Simulation summary

## the gas-phase reaction SiMe3(NHSiMe3) + H2O → SiMe2(NHSiMe3)(OH) + CH4
transition-state theory on CCSD(T)//PBE0-D3(BJ) results
remark: not checked against measurements; the barrier from the reactants' complex may be much higher
log10(k′/s⁻¹), with k′ the pseudo-first-order rate constant at 100 Pa co-reactant and 200 °C: -19.5
log10(k′/s⁻¹), with k′ the pseudo-first-order rate constant at 100 Pa co-reactant and 300 °C: -15.8
log10(k′/s⁻¹), with k′ the pseudo-first-order rate constant at 100 Pa co-reactant and 400 °C: -13.2

## an isolated pair of neutral Xe and Ir atoms, lowest electronic state found, classical scattering by the repulsive part of the potential, by centre-of-mass energy
scalar-relativistic MP2 results
remark: not checked against measurements
diffusion cross-section Q⁽¹⁾ at E = 100 eV: 5.79 Å²
diffusion cross-section Q⁽¹⁾ at E = 300 eV: 3.86 Å²
diffusion cross-section Q⁽¹⁾ at E = 1000 eV: 2.24 Å²
diffusion cross-section Q⁽¹⁾ at E = 3000 eV: 1.26 Å²

## orthorhombic YSi (Cmcm), substitutional Y on the Si sublattice paired with a single Si vacancy
DFT (r2SCAN) results
remark: this method missed its lab check on diffusion in compounds; a lower path may exist; uses lower magnetic states in which it wasn't relaxed
Em along b: 4.13 eV
total diffusion barrier along the b axis including defect formation, at stoichiometry and 300 °C: 9.38 eV

## solid phase of Ga(NH₃)Cl₃, molecular crystal, space group Pbca, 8 formula units per primitive cell, hypothetical packing copied from the Al analogue
PBE0-D4//rev-vdW-DF2 results
remark: the same calculation in rev-vdW-DF2 missed its lab check on differences between like compounds; melting and decomposition are ignored; a free molecule has an imaginary mode
log10(p_vap/Pa) at 25 °C: -5.1
log10(p_vap/Pa) at 100 °C: -1.1
log10(p_vap/Pa) at 150 °C: 0.8
log10(p_vap/Pa) at 200 °C: 2.2
temperature giving 1 Torr saturation vapor pressure over the solid: 469 K